First-principles data

| Crystal | Symmetry | Case | Functional | Remark | Result |
|---|---|---|---|---|---|
| O3PbZr | Pbam, #55 | Ca_Zr | hybrid DFT (HSE06) | - | shortest Ca–O separation, defect charge 0 2.25 Å; Δr(Ca) from the lattice site, q = 0 0.12 Å; shortest Ca–O separation, defect charge -2 2.23 Å; Δr(Ca) from the lattice site, q = -2 0.07 Å |
| inverse spinel O4SnZn2 | P4122, #91 | Ca_Sn | hybrid DFT (HSE06) | - | shortest Ca–O separation, defect charge +2 2.14 Å; Δr(Ca) from the lattice site, q = +2 0.30 Å; shortest Ca–O separation, defect charge +1 2.17 Å; Δr(Ca) from the lattice site, q = +1 0.28 Å; shortest Ca–O separation, defect charge 0 2.19 Å; Δr(Ca) from the lattice site, q = 0 0.26 Å |
| bixbyite In2O3 | Ia-3 | Ca on In's site, on the 24d site with 6 O neighbours at a mean 2.19 Å | DD-RSH-CAM | this charge state isn't settled | shortest Ca–O separation, defect charge +1 2.23 Å; Δr(Ca) from the lattice site, q = +1 0.18 Å; shortest Ca–O separation, defect charge -1 2.25 Å; Δr(Ca) from the lattice site, q = -1 0.02 Å |
| periclase (MgO) | - | Ca_Mg | hybrid DFT (HSE06) | this charge state isn't settled | shortest Ca–O separation, defect charge 0 2.21 Å; Δr(Ca) from the lattice site, q = 0 0.00 Å |
| sinoite (N2OSi2) | - | Ca_Si | DD-RSH-CAM | this charge state isn't settled | shortest Ca–O separation, defect charge -1 2.03 Å; Δr(Ca) from the lattice site, q = -1 0.93 Å; shortest Ca–O separation, defect charge -2 2.03 Å; Δr(Ca) from the lattice site, q = -2 0.42 Å |
| GaInO4Zn | R3m, #160 | Ca_Ga | hybrid DFT (HSE06) | - | shortest Ca–O separation, defect charge 0 2.12 Å; Δr(Ca) from the lattice site, q = 0 0.04 Å; shortest Ca–O separation, defect charge -1 2.14 Å; Δr(Ca) from the lattice site, q = -1 0.05 Å |